formula; space group; system; theory; remark; result; experiment
Sr2WO5; C2/c; no spin; r2SCAN meta-GGA; -; formation energy -2.97 eV per atom; -
hexagonal ThN6; P63/m; -; r2SCAN, for the best-conducting or the mean polarisation; above a zero of ε1 at 0.44 eV that is too damped to count; energy of the lowest plasmon for the best-conducting or the mean polarisation 3.31 eV; -
rhombohedral thallium(I) hexafluoroantimonate (TlSbF6); R-3; -; r2SCAN meta-GGA; -; "electronic permittivity 2.42; lowest optical vibration at Γ 43 cm⁻¹; highest vibration at Γ, with the longitudinal shift 671 cm⁻¹"; -
YCd2GaS4; P-3m1; -; r2SCAN meta-GGA; -; mean electron effective mass 0.24 electron masses; -
triclinic Ac2Zr3O9; P-1; -; r2SCAN meta-GGA; -; static dielectric constant 32.8; -
ZrCl; R-3m; -; optB86b-vdW; -; formation energy -1.47 eV per atom; formation enthalpy = -63 kcal/mol (single crystal, 298.15 K)
tetragonal KTa2O5; I41/amd; -; PBEsol, harmonic; -; "lowest optical phonon at Γ (negative if imaginary) by PBEsol -59 cm⁻¹; highest phonon at Γ without the LO shift by PBEsol 707 cm⁻¹; lowest phonon among the waves that double the cell (negative if imaginary) by PBEsol 6 cm⁻¹; most imaginary phonon (negative, or 0 if there is none) by PBEsol -59 cm⁻¹; top of the phonon spectrum by PBEsol 797 cm⁻¹"; -
trigonal NH4In2I3; P3m1; -; rev-vdW-DF2; -; formation energy -0.44 eV per atom; -